DFT results

DFT (PBEsol) run on C54 TiGe2 [Fddd], (010) surface, 10.7 Å film finished: mean distance to the nearest neighbour = 2.594 Å, distance between the film's outermost nuclei = 9.742 Å, shortest distance between two atoms = 2.550 Å
DFT (PBEsol) run on CoNiSi(001) slab [Pnma], 10.5 Å film finished: mean distance to the nearest neighbour = 2.275 Å, distance between the film's outermost nuclei = 9.372 Å, shortest distance between two atoms = 2.192 Å
DFT (PBE) run on Fe2Ni3, (100) film, about 7 Å thick ({211} on the underlying cubic axes), with Pd for the outermost Ni finished: mean distance to the nearest neighbour = 2.471 Å, height between the outermost atoms = 6.759 Å, distance from a replaced site to the nearest atom of the rest of the film = 2.601 Å
DFT (PBEsol) run on Nb2WCN2(010) slab [Amm2], 8.8 Å film finished: mean distance to the nearest neighbour = 2.131 Å, distance between the film's outermost nuclei = 7.233 Å, shortest distance between two atoms = 2.005 Å
DFT (PBE) run on FeAl [Pm-3m], (110) surface, 6.1 Å film finished: mean distance to the nearest neighbour = 2.480 Å, distance between the film's outermost nuclei = 4.306 Å, shortest distance between two atoms = 2.467 Å
DFT (PBEsol) run on Cu2GaAlO4(10-10) slab [P-3m1], 5.0 Å film finished: mean distance to the nearest neighbour = 1.850 Å, distance between the film's outermost nuclei = 4.295 Å, shortest distance between two atoms = 1.820 Å
rev-vdW-DF2 run on tetragonal FeTe [P4/nmm], freestanding sheet, 1 layer finished: mean distance to the nearest neighbour = 2.550 Å, height between the outermost atoms = 3.671 Å, lattice constant a = 3.585 Å
DFT (PBE) run on In2GaAsSb2(010) slab [Imm2], 6.7 Å film finished: mean distance to the nearest neighbour = 2.707 Å, distance between the film's outermost nuclei = 4.919 Å, shortest distance between two atoms = 2.676 Å
PBE+D3(BJ) run on ScSbTe3 [P2/m], freestanding sheet, 1 layer finished: mean distance to the nearest neighbour = 2.913 Å, height between the outermost atoms = 7.245 Å, lattice constant a = 4.145 Å, lattice constant b = 7.237 Å
DFT (PBEsol) run on rhombohedral GeSe(11-20) slab [R3m], 3.9 Å film finished: mean distance to the nearest neighbour = 2.570 Å, distance between the film's outermost nuclei = 1.638 Å, shortest distance between two atoms = 2.570 Å
DFT (r2SCAN) run on ScZrGa2Ge2(010) slab [Amm2], 7.7 Å film finished: mean distance to the nearest neighbour = 2.735 Å, distance between the film's outermost nuclei = 6.751 Å, shortest distance between two atoms = 2.552 Å
PBE+D3(BJ) run on β-ZrNI, freestanding sheet, 2 layers finished: mean distance to the nearest neighbour = 2.458 Å, height between the outermost atoms = 17.38 Å, mean spacing of the layers = 10.42 Å
DFT (r2SCAN) run on LaRhSi3(100) slab [I4mm], 6.4 Å film finished: mean distance to the nearest neighbour = 2.530 Å, distance between the film's outermost nuclei = 4.382 Å, shortest distance between two atoms = 2.297 Å
DFT (PBEsol) run on TaVNbWO8 [Imm2], (010) surface, 10.2 Å film finished: mean distance to the nearest neighbour = 1.918 Å, distance between the film's outermost nuclei = 9.519 Å, shortest distance between two atoms = 1.795 Å
DFT (PBEsol) run on MgGeO3(100) slab [C2/m], 5.3 Å film finished: mean distance to the nearest neighbour = 1.868 Å, distance between the film's outermost nuclei = 4.021 Å, shortest distance between two atoms = 1.770 Å
DFT (PBE) run on HfZrN(100) slab [Pmn21], 6.6 Å film finished: mean distance to the nearest neighbour = 2.135 Å, distance between the film's outermost nuclei = 4.762 Å, shortest distance between two atoms = 2.043 Å